DFT results

PBEsol predicts that Zn2Hg4SSe5 (P3m1) has a volume of 26 Å³/atom.
PET-OMat-S (machine-learned potential) predicts that hexagonal BaNi2Ga (P6_3/mmc) has a volume of 21 Å³/atom.
Stillinger-Weber (force field) gives HgZn4S3Se2 (I-4m2) a volume of 22 Å³/atom.
r²SCAN+rVV10 gives GaAlNBi (Pmn21) a volume of 20 Å³/atom.